Computed values

Q: What does binary-encounter-Bethe (BEB) theory on Hartree-Fock orbitals with an ωB97M-V threshold give for gaseous EtCp (name: ethylcyclopentadienyl radical) (remark: not checked against measurements; its ionization threshold is unsure)?
A: The electron-impact total ionization cross section (TICS) at 8 eV is 0.0137 Å², the electron-impact total ionization cross section (TICS) at 10 eV is 0.498 Å², the electron-impact total ionization cross section (TICS) at 12 eV is 1.10 Å², the electron-impact total ionization cross section (TICS) at 15 eV is 2.40 Å², the electron-impact total ionization cross section (TICS) at 20 eV is 5.66 Å² and the electron-impact total ionization cross section (TICS) at 30 eV is 10.7 Å².

Task: estimate the binary-encounter-Bethe (BEB) theory on Hartree-Fock orbitals with an ωB97M-V threshold result for gaseous Ni(C2Me2)(CO)2 (name: (2-butyne)dicarbonylnickel) (remark: not checked against measurements; its ionization threshold is unsure; Hartree-Fock's electronic state may differ from DFT's).
Answer: electron-impact total ionization cross section (TICS) at 8 eV 0.0312 Å², electron-impact total ionization cross section (TICS) at 10 eV 0.321 Å², electron-impact total ionization cross section (TICS) at 12 eV 0.922 Å², electron-impact total ionization cross section (TICS) at 15 eV 1.93 Å², electron-impact total ionization cross section (TICS) at 20 eV 4.78 Å² and electron-impact total ionization cross section (TICS) at 30 eV 10.1 Å²

Task: estimate the binary-encounter-Bethe (BEB) theory on Hartree-Fock orbitals with an ωB97M-V threshold result for gaseous SnH2Et (name: ethyldihydridotin) (remark: not checked against measurements).
Answer: electron-impact total ionization cross section (TICS) at 8 eV 0.0496 Å², electron-impact total ionization cross section (TICS) at 10 eV 0.450 Å², electron-impact total ionization cross section (TICS) at 12 eV 1.02 Å², electron-impact total ionization cross section (TICS) at 15 eV 2.36 Å², electron-impact total ionization cross section (TICS) at 20 eV 4.92 Å² and electron-impact total ionization cross section (TICS) at 30 eV 8.26 Å²

Q: What does binary-encounter-Bethe (BEB) theory on Hartree-Fock orbitals with an ωB97M-V threshold give for gaseous HfCl(OH) (name: chloro(hydroxo)hafnium) (remark: not checked against measurements; Hartree-Fock's electronic state may differ from DFT's; the spin-orbit correction may lower a closed shell slightly too much)?
A: The electron-impact total ionization cross section (TICS) at 8 eV is 0.101 Å², the electron-impact total ionization cross section (TICS) at 10 eV is 0.825 Å², the electron-impact total ionization cross section (TICS) at 12 eV is 1.45 Å², the electron-impact total ionization cross section (TICS) at 15 eV is 2.77 Å², the electron-impact total ionization cross section (TICS) at 20 eV is 5.03 Å² and the electron-impact total ionization cross section (TICS) at 30 eV is 7.69 Å².

Q: What does binary-encounter-Bethe (BEB) theory on Hartree-Fock orbitals with an ωB97M-V threshold give for gaseous Al(nPr)Cl (name: chloro(propyl)aluminium) (remark: not checked against measurements)?
A: The electron-impact total ionization cross section (TICS) at 8 eV is 0.113 Å², the electron-impact total ionization cross section (TICS) at 10 eV is 0.515 Å², the electron-impact total ionization cross section (TICS) at 12 eV is 0.940 Å², the electron-impact total ionization cross section (TICS) at 15 eV is 2.49 Å², the electron-impact total ionization cross section (TICS) at 20 eV is 5.93 Å² and the electron-impact total ionization cross section (TICS) at 30 eV is 10.5 Å².

Task: estimate the binary-encounter-Bethe (BEB) theory on Hartree-Fock orbitals with an ωB97M-V threshold result for gaseous ZnMe(Me-amd) (name: (N,N'-dimethylacetamidinato)(methyl)zinc) (remark: not checked against measurements).
Answer: electron-impact total ionization cross section (TICS) at 8 eV 0.0954 Å², electron-impact total ionization cross section (TICS) at 10 eV 0.538 Å², electron-impact total ionization cross section (TICS) at 12 eV 1.22 Å², electron-impact total ionization cross section (TICS) at 15 eV 2.84 Å², electron-impact total ionization cross section (TICS) at 20 eV 6.80 Å² and electron-impact total ionization cross section (TICS) at 30 eV 12.9 Å²

Task: estimate the binary-encounter-Bethe (BEB) theory on Hartree-Fock orbitals with an ωB97M-V threshold result for gaseous GaHEt (name: ethylhydridogallium) (remark: not checked against measurements).
Answer: electron-impact total ionization cross section (TICS) at 8 eV 0.133 Å², electron-impact total ionization cross section (TICS) at 10 eV 0.501 Å², electron-impact total ionization cross section (TICS) at 12 eV 1.02 Å², electron-impact total ionization cross section (TICS) at 15 eV 1.98 Å², electron-impact total ionization cross section (TICS) at 20 eV 4.10 Å² and electron-impact total ionization cross section (TICS) at 30 eV 6.93 Å²

Q: What does binary-encounter-Bethe (BEB) theory on Hartree-Fock orbitals with an ωB97M-V threshold give for gaseous MoCp2(NH2) (name: amidobis(cyclopentadienyl)molybdenum) (remark: not checked against measurements; Hartree-Fock's electronic state may differ from DFT's)?
A: The electron-impact total ionization cross section (TICS) at 8 eV is 0.693 Å², the electron-impact total ionization cross section (TICS) at 10 eV is 1.80 Å², the electron-impact total ionization cross section (TICS) at 12 eV is 3.82 Å², the electron-impact total ionization cross section (TICS) at 15 eV is 6.84 Å², the electron-impact total ionization cross section (TICS) at 20 eV is 12.9 Å² and the electron-impact total ionization cross section (TICS) at 30 eV is 21.7 Å².

Q: What does binary-encounter-Bethe (BEB) theory on Hartree-Fock orbitals with an ωB97M-V threshold give for gaseous Sn(OEt) (name: ethoxotin) (remark: not checked against measurements)?
A: The electron-impact total ionization cross section (TICS) at 8 eV is 0.432 Å², the electron-impact total ionization cross section (TICS) at 10 eV is 1.02 Å², the electron-impact total ionization cross section (TICS) at 12 eV is 1.65 Å², the electron-impact total ionization cross section (TICS) at 15 eV is 2.90 Å², the electron-impact total ionization cross section (TICS) at 20 eV is 5.29 Å² and the electron-impact total ionization cross section (TICS) at 30 eV is 8.53 Å².

Q: What does binary-encounter-Bethe (BEB) theory on Hartree-Fock orbitals with an ωB97M-V threshold give for gaseous GaH(OiPr) (name: hydrido(isopropoxo)gallium) (remark: not checked against measurements)?
A: The electron-impact total ionization cross section (TICS) at 8 eV is 0.0216 Å², the electron-impact total ionization cross section (TICS) at 10 eV is 0.295 Å², the electron-impact total ionization cross section (TICS) at 12 eV is 0.601 Å², the electron-impact total ionization cross section (TICS) at 15 eV is 1.62 Å², the electron-impact total ionization cross section (TICS) at 20 eV is 4.29 Å² and the electron-impact total ionization cross section (TICS) at 30 eV is 8.29 Å².

Task: estimate the binary-encounter-Bethe (BEB) theory on Hartree-Fock orbitals with an ωB97M-V threshold result for gaseous Cu(PMe3) (name: (trimethylphosphine)copper) (remark: not checked against measurements; Hartree-Fock's electronic state may differ from DFT's).
Answer: electron-impact total ionization cross section (TICS) at 8 eV 1.75 Å², electron-impact total ionization cross section (TICS) at 10 eV 2.57 Å², electron-impact total ionization cross section (TICS) at 12 eV 3.24 Å², electron-impact total ionization cross section (TICS) at 15 eV 4.32 Å², electron-impact total ionization cross section (TICS) at 20 eV 6.96 Å² and electron-impact total ionization cross section (TICS) at 30 eV 11.1 Å²

Q: What does binary-encounter-Bethe (BEB) theory on Hartree-Fock orbitals with an ωB97M-V threshold give for gaseous MoCp(NH2) (name: amido(cyclopentadienyl)molybdenum) (remark: not checked against measurements; Hartree-Fock's electronic state may differ from DFT's)?
A: The electron-impact total ionization cross section (TICS) at 8 eV is 0.296 Å², the electron-impact total ionization cross section (TICS) at 10 eV is 1.09 Å², the electron-impact total ionization cross section (TICS) at 12 eV is 2.53 Å², the electron-impact total ionization cross section (TICS) at 15 eV is 4.65 Å², the electron-impact total ionization cross section (TICS) at 20 eV is 8.58 Å² and the electron-impact total ionization cross section (TICS) at 30 eV is 14.1 Å².

Task: estimate the binary-encounter-Bethe (BEB) theory on Hartree-Fock orbitals with an ωB97M-V threshold result for gaseous GeHMe2 (name: hydridodimethylgermanium) (remark: not checked against measurements).
Answer: electron-impact total ionization cross section (TICS) at 8 eV 0.0706 Å², electron-impact total ionization cross section (TICS) at 10 eV 0.455 Å², electron-impact total ionization cross section (TICS) at 12 eV 0.876 Å², electron-impact total ionization cross section (TICS) at 15 eV 1.92 Å², electron-impact total ionization cross section (TICS) at 20 eV 4.31 Å² and electron-impact total ionization cross section (TICS) at 30 eV 7.53 Å²

Task: estimate the binary-encounter-Bethe (BEB) theory on Hartree-Fock orbitals with an ωB97M-V threshold result for gaseous Ga(NMe2)2 (name: bis(dimethylamido)gallium) (remark: not checked against measurements).
Answer: electron-impact total ionization cross section (TICS) at 8 eV 0.0932 Å², electron-impact total ionization cross section (TICS) at 10 eV 0.560 Å², electron-impact total ionization cross section (TICS) at 12 eV 1.37 Å², electron-impact total ionization cross section (TICS) at 15 eV 2.90 Å², electron-impact total ionization cross section (TICS) at 20 eV 6.70 Å² and electron-impact total ionization cross section (TICS) at 30 eV 12.4 Å²

Task: estimate the binary-encounter-Bethe (BEB) theory on Hartree-Fock orbitals with an ωB97M-V threshold result for gaseous MoCl3(NCMe) (name: (acetonitrile)trichloromolybdenum) (remark: not checked against measurements; Hartree-Fock's electronic state may differ from DFT's).
Answer: electron-impact total ionization cross section (TICS) at 8 eV 0.00482 Å², electron-impact total ionization cross section (TICS) at 10 eV 0.196 Å², electron-impact total ionization cross section (TICS) at 12 eV 0.646 Å², electron-impact total ionization cross section (TICS) at 15 eV 3.01 Å², electron-impact total ionization cross section (TICS) at 20 eV 7.52 Å² and electron-impact total ionization cross section (TICS) at 30 eV 13.7 Å²

Q: What does binary-encounter-Bethe (BEB) theory on Hartree-Fock orbitals with an ωB97M-V threshold give for gaseous BaH (name: barium monohydride) (remark: not checked against measurements; too low, as an outer core shell is left out)?
A: The electron-impact total ionization cross section (TICS) at 8 eV is 3.64 Å², the electron-impact total ionization cross section (TICS) at 10 eV is 5.51 Å², the electron-impact total ionization cross section (TICS) at 12 eV is 6.86 Å², the electron-impact total ionization cross section (TICS) at 15 eV is 8.11 Å², the electron-impact total ionization cross section (TICS) at 20 eV is 9.01 Å² and the electron-impact total ionization cross section (TICS) at 30 eV is 9.12 Å².

Q: What does binary-encounter-Bethe (BEB) theory on Hartree-Fock orbitals with an ωB97M-V threshold give for gaseous Ir(CNMe) (name: (methyl isocyanide)iridium) (remark: not checked against measurements; Hartree-Fock's electronic state may differ from DFT's)?
A: The electron-impact total ionization cross section (TICS) at 8 eV is 0.144 Å², the electron-impact total ionization cross section (TICS) at 10 eV is 0.768 Å², the electron-impact total ionization cross section (TICS) at 12 eV is 1.91 Å², the electron-impact total ionization cross section (TICS) at 15 eV is 3.57 Å², the electron-impact total ionization cross section (TICS) at 20 eV is 6.17 Å² and the electron-impact total ionization cross section (TICS) at 30 eV is 9.82 Å².

Task: estimate the binary-encounter-Bethe (BEB) theory on Hartree-Fock orbitals with an ωB97M-V threshold result for gaseous Zn(OH)(Me-amd) (name: (N,N'-dimethylacetamidinato)(hydroxo)zinc) (remark: not checked against measurements).
Answer: electron-impact total ionization cross section (TICS) at 8 eV 0.0282 Å², electron-impact total ionization cross section (TICS) at 10 eV 0.409 Å², electron-impact total ionization cross section (TICS) at 12 eV 0.838 Å², electron-impact total ionization cross section (TICS) at 15 eV 2.16 Å², electron-impact total ionization cross section (TICS) at 20 eV 5.50 Å² and electron-impact total ionization cross section (TICS) at 30 eV 11.0 Å²

Q: What does binary-encounter-Bethe (BEB) theory on Hartree-Fock orbitals with an ωB97M-V threshold give for gaseous BH(OiPr) (name: hydrido(isopropoxo)boron) (remark: not checked against measurements)?
A: The electron-impact total ionization cross section (TICS) at 8 eV is 0.0577 Å², the electron-impact total ionization cross section (TICS) at 10 eV is 0.344 Å², the electron-impact total ionization cross section (TICS) at 12 eV is 0.596 Å², the electron-impact total ionization cross section (TICS) at 15 eV is 1.23 Å², the electron-impact total ionization cross section (TICS) at 20 eV is 3.50 Å² and the electron-impact total ionization cross section (TICS) at 30 eV is 7.21 Å².

Q: What does binary-encounter-Bethe (BEB) theory on Hartree-Fock orbitals with an ωB97M-V threshold give for gaseous PbMe2 (name: dimethyllead) (remark: not checked against measurements; too low, as an outer core shell is left out)?
A: The electron-impact total ionization cross section (TICS) at 8 eV is 0.00240 Å², the electron-impact total ionization cross section (TICS) at 10 eV is 0.710 Å², the electron-impact total ionization cross section (TICS) at 12 eV is 1.64 Å², the electron-impact total ionization cross section (TICS) at 15 eV is 2.89 Å², the electron-impact total ionization cross section (TICS) at 20 eV is 5.51 Å² and the electron-impact total ionization cross section (TICS) at 30 eV is 8.72 Å².

Q: What does binary-encounter-Bethe (BEB) theory on Hartree-Fock orbitals with an ωB97M-V threshold give for gaseous Zr(NEtMe)2 (name: bis(ethylmethylamido)zirconium) (remark: not checked against measurements; Hartree-Fock's electronic state may differ from DFT's; a ground state's spin is unsure; spin-contaminated)?
A: The electron-impact total ionization cross section (TICS) at 8 eV is 1.16 Å², the electron-impact total ionization cross section (TICS) at 10 eV is 2.31 Å², the electron-impact total ionization cross section (TICS) at 12 eV is 3.61 Å², the electron-impact total ionization cross section (TICS) at 15 eV is 5.98 Å², the electron-impact total ionization cross section (TICS) at 20 eV is 11.2 Å² and the electron-impact total ionization cross section (TICS) at 30 eV is 18.8 Å².

Q: What does binary-encounter-Bethe (BEB) theory on Hartree-Fock orbitals with an ωB97M-V threshold give for gaseous Ru(CO)(N2) (name: carbonyl(dinitrogen)ruthenium) (remark: not checked against measurements; Hartree-Fock's electronic state may differ from DFT's)?
A: The electron-impact total ionization cross section (TICS) at 8 eV is 0.0563 Å², the electron-impact total ionization cross section (TICS) at 10 eV is 0.558 Å², the electron-impact total ionization cross section (TICS) at 12 eV is 1.43 Å², the electron-impact total ionization cross section (TICS) at 15 eV is 2.63 Å², the electron-impact total ionization cross section (TICS) at 20 eV is 4.56 Å² and the electron-impact total ionization cross section (TICS) at 30 eV is 7.81 Å².

Task: estimate the binary-encounter-Bethe (BEB) theory on Hartree-Fock orbitals with an ωB97M-V threshold result for gaseous ZrCl2(OiPr) (name: dichloro(isopropoxo)zirconium) (remark: not checked against measurements; Hartree-Fock's electronic state may differ from DFT's).
Answer: electron-impact total ionization cross section (TICS) at 8 eV 0.108 Å², electron-impact total ionization cross section (TICS) at 10 eV 0.403 Å², electron-impact total ionization cross section (TICS) at 12 eV 0.656 Å², electron-impact total ionization cross section (TICS) at 15 eV 2.41 Å², electron-impact total ionization cross section (TICS) at 20 eV 6.77 Å² and electron-impact total ionization cross section (TICS) at 30 eV 12.9 Å²

Q: What does binary-encounter-Bethe (BEB) theory on Hartree-Fock orbitals with an ωB97M-V threshold give for gaseous Mg(NEtMe)(OH) (name: (ethylmethylamido)(hydroxo)magnesium) (remark: not checked against measurements)?
A: The electron-impact total ionization cross section (TICS) at 8 eV is 0.124 Å², the electron-impact total ionization cross section (TICS) at 10 eV is 0.603 Å², the electron-impact total ionization cross section (TICS) at 12 eV is 1.06 Å², the electron-impact total ionization cross section (TICS) at 15 eV is 2.45 Å², the electron-impact total ionization cross section (TICS) at 20 eV is 5.57 Å² and the electron-impact total ionization cross section (TICS) at 30 eV is 10.2 Å².

Q: What does binary-encounter-Bethe (BEB) theory on Hartree-Fock orbitals with an ωB97M-V threshold give for gaseous Si(OMe)2(OtBu) (name: (tert-butoxo)dimethoxosilicon) (remark: not checked against measurements)?
A: The electron-impact total ionization cross section (TICS) at 8 eV is 0.105 Å², the electron-impact total ionization cross section (TICS) at 10 eV is 0.388 Å², the electron-impact total ionization cross section (TICS) at 12 eV is 0.640 Å², the electron-impact total ionization cross section (TICS) at 15 eV is 2.05 Å², the electron-impact total ionization cross section (TICS) at 20 eV is 6.44 Å² and the electron-impact total ionization cross section (TICS) at 30 eV is 13.9 Å².

Q: What does binary-encounter-Bethe (BEB) theory on Hartree-Fock orbitals with an ωB97M-V threshold give for gaseous Cu(acac)(NH3) (name: (acetylacetonato)(ammine)copper) (remark: not checked against measurements; its ionization threshold is unsure; Hartree-Fock's electronic state may differ from DFT's)?
A: The electron-impact total ionization cross section (TICS) at 8 eV is 0.253 Å², the electron-impact total ionization cross section (TICS) at 10 eV is 0.825 Å², the electron-impact total ionization cross section (TICS) at 12 eV is 1.44 Å², the electron-impact total ionization cross section (TICS) at 15 eV is 2.78 Å², the electron-impact total ionization cross section (TICS) at 20 eV is 6.33 Å² and the electron-impact total ionization cross section (TICS) at 30 eV is 12.3 Å².

Task: estimate the binary-encounter-Bethe (BEB) theory on Hartree-Fock orbitals with an ωB97M-V threshold result for gaseous MgMe (name: methylmagnesium) (remark: not checked against measurements).
Answer: electron-impact total ionization cross section (TICS) at 8 eV 0.534 Å², electron-impact total ionization cross section (TICS) at 10 eV 1.26 Å², electron-impact total ionization cross section (TICS) at 12 eV 2.05 Å², electron-impact total ionization cross section (TICS) at 15 eV 3.15 Å², electron-impact total ionization cross section (TICS) at 20 eV 4.77 Å² and electron-impact total ionization cross section (TICS) at 30 eV 6.40 Å²

Q: What does binary-encounter-Bethe (BEB) theory on Hartree-Fock orbitals with an ωB97M-V threshold give for gaseous ZnEt2(PMe3) (name: diethyl(trimethylphosphine)zinc) (remark: not checked against measurements)?
A: The electron-impact total ionization cross section (TICS) at 8 eV is 0.0535 Å², the electron-impact total ionization cross section (TICS) at 10 eV is 0.732 Å², the electron-impact total ionization cross section (TICS) at 12 eV is 1.57 Å², the electron-impact total ionization cross section (TICS) at 15 eV is 3.94 Å², the electron-impact total ionization cross section (TICS) at 20 eV is 9.71 Å² and the electron-impact total ionization cross section (TICS) at 30 eV is 18.2 Å².

Task: estimate the binary-encounter-Bethe (BEB) theory on Hartree-Fock orbitals with an ωB97M-V threshold result for gaseous MgH(NEtMe) (name: (ethylmethylamido)hydridomagnesium) (remark: not checked against measurements).
Answer: electron-impact total ionization cross section (TICS) at 8 eV 0.131 Å², electron-impact total ionization cross section (TICS) at 10 eV 0.616 Å², electron-impact total ionization cross section (TICS) at 12 eV 1.32 Å², electron-impact total ionization cross section (TICS) at 15 eV 2.84 Å², electron-impact total ionization cross section (TICS) at 20 eV 5.92 Å² and electron-impact total ionization cross section (TICS) at 30 eV 10.2 Å²

Q: What does binary-encounter-Bethe (BEB) theory on Hartree-Fock orbitals with an ωB97M-V threshold give for gaseous AlMe(iPr) (name: isopropyl(methyl)aluminium) (remark: not checked against measurements)?
A: The electron-impact total ionization cross section (TICS) at 8 eV is 0.359 Å², the electron-impact total ionization cross section (TICS) at 10 eV is 0.890 Å², the electron-impact total ionization cross section (TICS) at 12 eV is 1.56 Å², the electron-impact total ionization cross section (TICS) at 15 eV is 3.03 Å², the electron-impact total ionization cross section (TICS) at 20 eV is 6.49 Å² and the electron-impact total ionization cross section (TICS) at 30 eV is 11.1 Å².

Task: estimate the binary-encounter-Bethe (BEB) theory on Hartree-Fock orbitals with an ωB97M-V threshold result for gaseous HfCl2(OEt) (name: dichloro(ethoxo)hafnium) (remark: not checked against measurements; Hartree-Fock's electronic state may differ from DFT's).
Answer: electron-impact total ionization cross section (TICS) at 8 eV 0.110 Å², electron-impact total ionization cross section (TICS) at 10 eV 0.436 Å², electron-impact total ionization cross section (TICS) at 12 eV 0.714 Å², electron-impact total ionization cross section (TICS) at 15 eV 2.30 Å², electron-impact total ionization cross section (TICS) at 20 eV 6.11 Å² and electron-impact total ionization cross section (TICS) at 30 eV 11.4 Å²

Q: What does binary-encounter-Bethe (BEB) theory on Hartree-Fock orbitals with an ωB97M-V threshold give for gaseous AlH(iPr) (name: hydrido(isopropyl)aluminium) (remark: not checked against measurements)?
A: The electron-impact total ionization cross section (TICS) at 8 eV is 0.248 Å², the electron-impact total ionization cross section (TICS) at 10 eV is 0.742 Å², the electron-impact total ionization cross section (TICS) at 12 eV is 1.39 Å², the electron-impact total ionization cross section (TICS) at 15 eV is 2.71 Å², the electron-impact total ionization cross section (TICS) at 20 eV is 5.55 Å² and the electron-impact total ionization cross section (TICS) at 30 eV is 9.31 Å².